Computed values

4H-SiC [P6_3mc], 4H structure, mean over crystal directions by HSE06 (partly with r²SCAN force constants) + Boltzmann transport (3- and 4-phonon scattering) (remark: not checked against measurements) => lattice thermal conductivity at 300 K (isotopically pure) 537 W/(m K)
hydrogen-terminated Si(001)-2×1 surface with SB steps in the rebonded configuration, reaction H* + H* → H2(g) (recombinative desorption) at two neighbouring rebonded atoms at a step's foot (Si-H and Ge-H), periodic surface cell, 4.73 nm² by r²SCAN+rVV10 (remark: not checked against measurements) => reaction energy (to the separated products) 2.01 eV, reaction energy (to the adsorbed products, before desorption) 1.97 eV, desorption energy of the gaseous product 0.04 eV
Cl/Si(110), band of the antisymmetric Si-Cl stretch of Cl bonded to Si (2 modes per cell) at the reacting site after the step SiCl2(g) + Cl* → SiCl3* (at a surface Si atom), supercell cross-section 1.3 nm² by PBEsol (remark: the product may have lower forms) => mean length of the stretching bonds 2.043 Å
hydrolytic cleavage of the silicon–carbon bond in Si(CH2SiH3)2(OH)-CH2SiH3 (a molecular model for SiC or SiCO) by H3O⁺ in aqueous acid, reactants plus 3 explicit H2O, etchant conc. 1 M, dissociative mechanism by PBE0-D3(BJ)/SMD//B3LYP-D4 (remark: this method missed its lab check; probably too high, as the hydronium must stay beside the bond) => Gibbs energy of the reactant complex relative to the separated reactants (25 °C) 18.7 kJ/mol, Gibbs energy of the first transition state relative to the separated reactants (H transfer, 25 °C) 148.9 kJ/mol, Gibbs energy of the first intermediate relative to the separated reactants (with the bond whole, 25 °C) 129.1 kJ/mol, Gibbs energy of the second intermediate relative to the separated reactants (with the bond broken and nothing in its place, 25 °C) 113.1 kJ/mol, Gibbs energy of the third intermediate relative to the separated reactants (with the bond broken and nothing in its place, 25 °C) 107.8 kJ/mol, Gibbs energy of the product complex relative to the separated reactants (25 °C) -49.9 kJ/mol
gas-phase insertion WH2Cp2 + SiH2 → WH(SiH3)Cp2 by ωB97M-V//ωB97X-D3(BJ) (remark: this method missed its lab check on activation energies) => activation enthalpy at 298 K (from separated reactants, singlet path) -62.1 kJ/mol
amorphous Si3N4 with 4.3 NH2 and 4.3 NH per nm², reaction N-H* + Si(nBu)(OH)3 → N-Si(nBu)(OH)2* + H2O (Si(nBu)(OH)3 = butyltrihydroxysilane), 1.16 nm² cell by r²SCAN+rVV10 (remark: its edge-sharing tetrahedra may be unusually reactive; one patch of a glass that a learned potential made; the slab has a lower form) => length of the new Si-N bond in the product 1.72 Å, length of the new H-N bond in the product 1.01 Å
gas-phase transition state en route from WOCl4 and BCl3 to the addition product W(BCl2O)Cl5, singlet pathway, elementary step 2 of 2 by ωB97X-D3(BJ) => magnitude of the imaginary frequency 215 cm-1, total Hirshfeld charge on the first reactant's atoms 0.09 e
pair of neutral He and Ca atoms in vacuum, energies in the center-of-mass system, classical scattering by the repulsive branch of the lowest state identified by scalar-relativistic LDA (remark: not checked against measurements) => momentum-transfer cross section (at 100 eV) 1.30 Å², momentum-transfer cross section (at 300 eV) 0.582 Å², momentum-transfer cross section (at 1000 eV) 0.206 Å², momentum-transfer cross section (at 3000 eV) 0.0618 Å²
amorphous SiO2 surface with an OH density of 4.1 nm⁻², reaction O-H* + MoO2Cl2 → O-MoO2Cl* + HCl at a full inhibitor layer of butyl(dimethylamino)dimethylsilane (bound by SiMe2(nBu)(NMe2) + H* → SiC6H15* + C2H7N; 2.1 per nm²), less one molecule per cell,, supercell area 1.45 nm², p_gas = 10 Pa by transition-state theory on rev-vdW-DF2//r²SCAN+rVV10 (remark: not checked against measurements; one patch of a glass that a learned potential made; the slab has a lower form; with estimated vibrations) => Arrhenius activation energy of the reaction from the adsorbed state (400 °C) 0.59 eV, log10 of the rate constant of the reaction from the adsorbed state in s⁻¹ (400 °C) 7.4, log10 of the reverse rate constant in s⁻¹ (400 °C) 9.2, log10 of the reaction probability per collision (400 °C) -6.1
pair of neutral H and Rh atoms in vacuum, zero of energy at infinitely separated atoms, lowest electronic state obtained by scalar-relativistic MP2 (remark: not checked against measurements) => interaction energy (0.6 Å apart) 56.51 eV, interaction energy (0.7 Å apart) 30.54 eV, interaction energy (0.8 Å apart) 16.20 eV, interaction energy (0.9 Å apart) 7.932 eV, interaction energy (1 Å apart) 3.031 eV, interaction energy (1.1 Å apart) 0.128 eV
CoSi2(111) (bare, Si-Co-Si termination), Cl atom (bonded to Ti; Cl-Ti 2.24 Å) of intact adsorbed TiCl4, surface concentration Γ = 0.91 nm⁻² by RPBE ΔSCF on r²SCAN+rVV10 geometries (remark: not checked against measurements; at best metastable, as a reacted form is lower) => core-level Cl 2p3/2 binding-energy shift (relative to Cl bonded to Ti in gaseous TiCl4, after adding the adsorbate-free surface's work function) -2.94 eV
Y-doped polar orthorhombic Hf0.5Zr0.5O2 (Pca2₁) with Y on 6.25% of cation sites and charge-compensating vacancies on 1.56% of O sites, film orientation (111), biaxial strain +3%, alloy model: one Hf15Zr15Y2O63 SQS, domain state: single, tensor axes: 1 = long axis, 3 = P direction from the fluorite reference by r²SCAN+rVV10 (remark: not checked against measurements) => elastic constant C44 73 GPa, elastic constant C55 30 GPa, elastic constant C66 76 GPa